First-principles data

Within DFT (r2SCAN), a (V_O + 2H) defect near the interface of orthorhombic Hf<sub>0.5</sub>Zr<sub>0.5</sub>O<sub>2</sub>(100) on an amorphous SiO<sub>2</sub> layer (0.3 Å into the orthorhombic Hf0.5Zr0.5O2 from interface 1) (remark: one site in one model; a metastable level in HSE06; the passivant doesn't stay bonded at the defect; its depth differs with its charge; the same calculation in HSE06 missed its lab check) is found to have a trap level E<sub>t</sub>(+3/+2) referenced to E<sub>V</sub> of orthorhombic Hf<sub>0.5</sub>Zr<sub>0.5</sub>O<sub>2</sub> of 0.05 eV.

interstitial H near the interface of orthorhombic Hf0.5Zr0.5O2(100) on amorphous Al2O3 (3.6 Å into the amorphous Al2O3 from interface 1, bonded to 1 O at charge +1, bonded to 2 Al at charge -1) was studied in DFT (r2SCAN) (remark: one site in one model; one charge is only metastable; includes a wider rearrangement of the stack; the same calculation in HSE06 missed its lab check), where its trap level E<sub>t</sub>(+1/0) referenced to E<sub>V</sub> of orthorhombic Hf<sub>0.5</sub>Zr<sub>0.5</sub>O<sub>2</sub> equals 4.65 eV.